DFT results

[r2SCAN shifted to the HSE06 gap] ZnTe2O5 in Pbcn: refractive index for 589 nm light polarised parallel to the a-axis = 2.17, refractive index along the b axis at 589 nm = 2.21, refractive index along the c axis at 589 nm = 2.24
[r2SCAN shifted to the HSE06 gap] Mg2ZnMoN4 in I-42m: ordinary-ray index of refraction at a wavelength of 589 nm = 2.58, refractive index along the c axis at 589 nm = 2.41
[r2SCAN shifted to the HSE06 gap] KNpV2O8 in C2/m: RI at 589 nm (46° from the c axis) = 1.92, refractive index along the b axis at 589 nm = 1.95, real part of the refractive index at 589 nm with the electric field 43° off the a axis = 1.96
[r2SCAN shifted to the HSE06 gap + spin-orbit coupling] LiBaBiS3 in Pnma, #62: refractive index for 589 nm light polarised parallel to the a-axis = 3.50, refractive index along the b axis at 589 nm = 3.36, refractive index along the c axis at 589 nm = 3.05
[r2SCAN shifted to the HSE06 gap] β-Ag8SnSe6: refractive index for 589 nm light polarised parallel to the a-axis = 3.31, refractive index along the b axis at 589 nm = 3.19, refractive index along the c axis at 589 nm = 3.21
[r2SCAN shifted to the HSE06 gap] Nb2RuPtSn2 in I-42d, #122: ordinary-ray index of refraction at a wavelength of 589 nm = 6.71, refractive index along the c axis at 589 nm = 6.45
[r2SCAN+U+rVV10 shifted to the HSE06 gap] Fr4MnSb2Cl12 in R-3m, #166: ordinary-ray index of refraction at a wavelength of 589 nm = 1.98, refractive index along the c axis at 589 nm = 1.97
[r2SCAN+rVV10 shifted to the HSE06 gap] C14H14CdO8 in P-1: 589 nm refractive index along an indicatrix axis inclined at 38° to b = 1.55, refractive index for 589 nm light polarised parallel to the a-axis = 1.89, RI at 589 nm (30° from the c axis) = 2.09
[r2SCAN shifted to the HSE06 gap] Ba2CeThN4 in P2/m: refractive index at 589 nm nearly normal to the ab plane = 2.82, refractive index along the b axis at 589 nm = 3.05, real part of the refractive index at 589 nm with the electric field 8° off the a axis = 3.06
[r2SCAN shifted to the HSE06 gap] Mg2InNpO6 in R3: ordinary-ray index of refraction at a wavelength of 589 nm = 2.01, refractive index along the c axis at 589 nm = 1.99
[r2SCAN shifted to the HSE06 gap] Ba3V4O13 in C2/c, #15: RI at 589 nm (47° from the c axis) = 1.93, refractive index along the b axis at 589 nm = 1.94, real part of the refractive index at 589 nm with the electric field 26° off the a axis = 1.99
[r2SCAN+rVV10 shifted to the HSE06 gap] C10H16Br6In2P2 in Pm: RI at 589 nm (36° from the c axis) = 1.78, refractive index along the b axis at 589 nm = 1.84, real part of the refractive index at 589 nm with the electric field 42° off the a axis = 1.86